First-principles data

When an O atom (bonded to 1 In and 2 Ga; 2.58 Å from the defect) at an O vacancy (charge 0; the missing O was bonded to 1 In, 2 Ga and 1 Zn; nearest metals Ga at 1.5 Å, Zn at 1.7 Å, Ga at 2.4 Å, In at 2.5 Å and In at 3.5 Å) in a-InGaZnO₄ (cooling rate 270 K/ps) is calculated with DFT (r2SCAN) (remark: not checked against measurements; a learned potential made the glass; with the core hole its sign may differ), the initial-state O 1s binding energy relative to the average for oxygen in the defect-free film is 0.27 eV and the ΔEB(O 1s, initial state) with respect to the same site in the defect-free cell is -0.01 eV.
When an O atom (bonded to 2 In and 1 Zn; to 3 In and 1 Zn without the defect; 2.51 Å from the defect) at interstitial H (charge -1; as a hydroxyl; nearest metals In at 2.5 Å, In at 2.6 Å, In at 2.8 Å, In at 2.8 Å and Zn at 3.4 Å) in amorphous phase of In-Ga-Zn-O with 10:1:1 cation stoichiometry is calculated with DFT (r2SCAN) (remark: not checked against measurements; a learned potential made the glass; it may ionize in a larger cell; metals trap two of the electrons, and in HSE06 such forms are almost never as stable as charge +1; without the cell's charged background, about 0.2 eV higher per unit of positive charge; with the core hole its sign may differ), the initial-state O 1s binding energy relative to the average for oxygen in the defect-free film is -0.51 eV and the ΔEB(O 1s, initial state) with respect to the same site in the defect-free cell is -0.65 eV.
We ran DFT (r2SCAN) on an O atom (bonded to 2 Ga and 1 Zn; 2.79 Å from the defect) at an O vacancy holding two H (charge 0; as two H on metals; the missing O was bonded to 1 Ga and 3 Zn; nearest metals Zn at 2.0 Å, Zn at 2.1 Å, Ga at 2.6 Å, Zn at 2.8 Å and Zn at 3.3 Å) in amorphous phase of In-Ga-Zn-O with 1:3:6 cation stoichiometry (remark: not checked against measurements; a learned potential made the glass; with the core hole its sign may differ) and found that its initial-state O 1s binding energy relative to the average for oxygen in the defect-free film is 0.50 eV and its ΔEB(O 1s, initial state) with respect to the same site in the defect-free cell is 0.20 eV.
When an O atom (bonded to 4 In; 3.85 Å from the defect) at interstitial H (charge -1; as H on metal; nearest metals In at 1.7 Å, In at 1.9 Å, In at 2.7 Å, In at 2.8 Å and In at 3.4 Å) in amorphous oxide of In and Zn in the atomic ratio 1:1 is calculated with DFT (r2SCAN) (remark: not checked against measurements; a learned potential made the glass; usually not the lowest form at this charge; without the cell's charged background, about 0.2 eV higher per unit of positive charge; with the core hole its sign may differ), the initial-state O 1s binding energy relative to the average for oxygen in the defect-free film is 0.13 eV and the ΔEB(O 1s, initial state) with respect to the same site in the defect-free cell is 0.16 eV.
We ran DFT (r2SCAN) on an O atom (bonded to 2 In and 2 Zn; 3.32 Å from the defect) at an O vacancy holding one H (charge -1; as H on metal; the missing O was bonded to 1 In, 1 Ga and 1 Zn; nearest metals Ga at 1.4 Å, In at 1.8 Å, Zn at 2.2 Å, In at 3.2 Å and Zn at 3.3 Å) in amorphous phase of In-Ga-Zn-O with 4:2:3 cation stoichiometry (remark: not checked against measurements; a learned potential made the glass; it may ionize in a larger cell; metals trap two of the electrons, and in HSE06 such forms are almost never as stable as charge +1; without the cell's charged background, about 0.2 eV higher per unit of positive charge; with the core hole its sign may differ) and found that its initial-state O 1s binding energy relative to the average for oxygen in the defect-free film is 0.24 eV and its ΔEB(O 1s, initial state) with respect to the same site in the defect-free cell is 0.09 eV.
We ran DFT (r2SCAN) on an O atom (bonded to 2 In and 1 Ga; 3.91 Å from the defect) at interstitial H (charge -1; as H on metal; nearest metals Zn at 1.7 Å, In at 2.0 Å, Zn at 3.0 Å, In at 3.0 Å and Zn at 3.5 Å) in amorphous In-Ga-Zn oxide (In:Ga:Zn = 2:1:3) (remark: not checked against measurements; a learned potential made the glass; usually not the lowest form at this charge; without the cell's charged background, about 0.2 eV higher per unit of positive charge; with the core hole its sign may differ) and found that its initial-state O 1s binding energy relative to the average for oxygen in the defect-free film is -0.25 eV and its ΔEB(O 1s, initial state) with respect to the same site in the defect-free cell is 0.03 eV.
We ran DFT (r2SCAN) on an O atom (bonded to 2 In, 1 Ga and 1 Zn; 2.43 Å from the defect) at an O vacancy (charge +2; the missing O was bonded to 3 In and 1 Ga; nearest metals Ga at 2.1 Å, In at 2.3 Å, In at 2.4 Å, In at 2.8 Å and Zn at 2.9 Å) in amorphous phase of In-Ga-Zn-O with 3:2:1 cation stoichiometry (remark: not checked against measurements; a learned potential made the glass; includes a lasting rearrangement of the glass; without the cell's charged background, about 0.2 eV higher per unit of positive charge; with the core hole its sign may differ) and found that its initial-state O 1s binding energy relative to the average for oxygen in the defect-free film is 0.28 eV and its ΔEB(O 1s, initial state) with respect to the same site in the defect-free cell is 0.09 eV.
We ran DFT (r2SCAN) on an O atom (bonded to 1 In, 1 Ga and 2 Zn; 2.86 Å from the defect) at interstitial H (charge -1; as H on metal; nearest metals In at 1.8 Å, Ga at 2.7 Å, Ga at 2.7 Å, Zn at 2.8 Å and Zn at 2.9 Å) in amorphous In-Ga-Zn oxide (In:Ga:Zn = 1:3:2) (remark: not checked against measurements; a learned potential made the glass; usually not the lowest form at this charge; without the cell's charged background, about 0.2 eV higher per unit of positive charge; with the core hole its sign may differ) and found that its initial-state O 1s binding energy relative to the average for oxygen in the defect-free film is 0.60 eV and its ΔEB(O 1s, initial state) with respect to the same site in the defect-free cell is 0.00 eV.
We ran DFT (r2SCAN) on an O atom (bonded to 2 In and 1 Ga; 3.90 Å from the defect) at interstitial H (charge -1; as a hydroxyl; nearest metals Ga at 2.4 Å, In at 2.7 Å, In at 2.7 Å, In at 2.8 Å and In at 2.8 Å) in amorphous phase of In-Ga-Zn-O with 2:1:1 cation stoichiometry (remark: not checked against measurements; a learned potential made the glass; metals trap two of the electrons, and in HSE06 such forms are almost never as stable as charge +1; without the cell's charged background, about 0.2 eV higher per unit of positive charge; with the core hole its sign may differ) and found that its initial-state O 1s binding energy relative to the average for oxygen in the defect-free film is -0.14 eV and its ΔEB(O 1s, initial state) with respect to the same site in the defect-free cell is -0.06 eV.
When an O atom (bonded to 2 In and 1 Zn; 3.09 Å from the defect) at interstitial H (charge +1; as a hydroxyl; nearest metals In at 2.4 Å, In at 2.7 Å, In at 2.8 Å, In at 2.9 Å and In at 3.3 Å) in amorphous oxide of In and Zn in the atomic ratio 2:1 is calculated with DFT (r2SCAN) (remark: not checked against measurements; a learned potential made the glass; without the cell's charged background, about 0.2 eV higher per unit of positive charge; with the core hole its sign may differ), the initial-state O 1s binding energy relative to the average for oxygen in the defect-free film is -0.64 eV and the ΔEB(O 1s, initial state) with respect to the same site in the defect-free cell is 0.07 eV.
We ran DFT (r2SCAN) on an O atom (bonded to 2 In and 2 Zn; 3.59 Å from the defect) at an O vacancy holding two H (charge 0; as two H on metals; the missing O was bonded to 2 In, 1 Ga and 1 Zn; nearest metals Zn at 1.9 Å, In at 2.2 Å, Ga at 2.3 Å, In at 2.6 Å and Zn at 3.1 Å) in amorphous In-Ga-Zn oxide (In:Ga:Zn = 2:1:2) (remark: not checked against measurements; a learned potential made the glass; includes a lasting rearrangement of the glass; with the core hole its sign may differ) and found that its initial-state O 1s binding energy relative to the average for oxygen in the defect-free film is -0.03 eV and its ΔEB(O 1s, initial state) with respect to the same site in the defect-free cell is -0.11 eV.
We ran DFT (r2SCAN) on an O atom (bonded to 2 In, 1 Ga and 1 Zn; 2.62 Å from the defect) at interstitial H (charge -1; as H on metal; nearest metals In at 1.8 Å, Zn at 1.9 Å, In at 2.3 Å, Ga at 2.5 Å and Zn at 3.4 Å) in amorphous In-Ga-Zn oxide (In:Ga:Zn = 5:1:3) (remark: not checked against measurements; a learned potential made the glass; usually not the lowest form at this charge; without the cell's charged background, about 0.2 eV higher per unit of positive charge; with the core hole its sign may differ) and found that its initial-state O 1s binding energy relative to the average for oxygen in the defect-free film is 0.10 eV and its ΔEB(O 1s, initial state) with respect to the same site in the defect-free cell is -0.32 eV.
When an O atom (neighbours Ga at 1.86 Å (which has 5 O), Zn at 1.91 Å (4 O), In at 2.06 Å (5 O); 2.53 Å from the defect) at an O vacancy (charge +2; the missing O was bonded to 1 In and 2 Ga; nearest metals In at 1.8 Å, Ga at 1.9 Å, Ga at 2.2 Å, Ga at 3.5 Å and Zn at 3.7 Å) in amorphous phase of In-Ga-Zn-O with 1:2:1 cation stoichiometry is calculated with DFT (r2SCAN) (remark: not checked against measurements; a learned potential made the glass; includes a lasting rearrangement of the glass; without the cell's charged background, about 0.2 eV higher per unit of positive charge; with the core hole its sign may differ), the initial-state O 1s binding energy relative to the average for oxygen in the defect-free film is -0.51 eV and the ΔEB(O 1s, initial state) with respect to the same site in the defect-free cell is -0.92 eV.
We ran DFT (r2SCAN) on an O atom (bonded to 1 In and 2 Ga; 3.94 Å from the defect) at interstitial H (charge +1; as a hydroxyl; nearest metals In at 2.5 Å, In at 2.8 Å, In at 2.9 Å, In at 3.1 Å and In at 3.1 Å) in amorphous phase of In-Ga-Zn-O with 3:1:1 cation stoichiometry (remark: not checked against measurements; a learned potential made the glass; without the cell's charged background, about 0.2 eV higher per unit of positive charge; with the core hole its sign may differ) and found that its initial-state O 1s binding energy relative to the average for oxygen in the defect-free film is 0.48 eV and its ΔEB(O 1s, initial state) with respect to the same site in the defect-free cell is 0.44 eV.
When an O atom (of a hydroxyl; neighbours Zn at 1.98 Å (which has 3 O), Zn at 2.06 Å (5 O), In at 2.27 Å (7 O); H at 0.972 Å; 0.97 Å from the defect) at interstitial H (charge -1; as a hydroxyl; nearest metals Zn at 2.4 Å, Zn at 2.5 Å, Zn at 2.5 Å, Zn at 2.5 Å and Zn at 2.6 Å) in amorphous oxide of In and Zn in the atomic ratio 1:5 is calculated with DFT (r2SCAN) (remark: not checked against measurements; a learned potential made the glass; it may ionize in a larger cell; metals trap two of the electrons, and in HSE06 such forms are almost never as stable as charge +1; without the cell's charged background, about 0.2 eV higher per unit of positive charge; with the core hole its sign may differ), the initial-state O 1s binding energy relative to the average for oxygen in the defect-free film is 0.62 eV and the ΔEB(O 1s, initial state) with respect to the same site in the defect-free cell is 0.48 eV.